Computed values

non-crystalline InGaZnO4, In atom (bonded to 6 O; 2.80 Å from the defect) at interstitial H (charge +1; as a hydroxyl; nearest metals Zn at 2.3 Å, Zn at 2.3 Å, Zn at 2.6 Å, Zn at 2.6 Å and In at 2.8 Å); DFT-r2SCAN (remark: not checked against measurements; a learned potential made the glass; without the cell's charged background, about 0.2 eV higher per unit of positive charge; with the core hole its sign may differ); initial-state In 1s binding energy relative to the average for indium in the defect-free film: -0.11 eV; ΔEB(In 1s, initial state) with respect to the same site in the defect-free cell: 0.11 eV